{"formula": "Sc₃CrRu₄", "sg": "P4/mmm", "xc": "r²SCAN", "per-atom electron population of the occupied Sc(3d) states": 1.8, "mean energy of the filled scandium 3d states measured from the Fermi level [eV]": -1.94, "per-atom electron population of the occupied Cr(3d) states": 4.9, "mean energy of the filled chromium 3d states measured from the Fermi level [eV]": -2.15, "per-atom electron population of the occupied Ru(4d) states": 7.5, "mean energy of the filled ruthenium 4d states measured from the Fermi level [eV]": -2.00}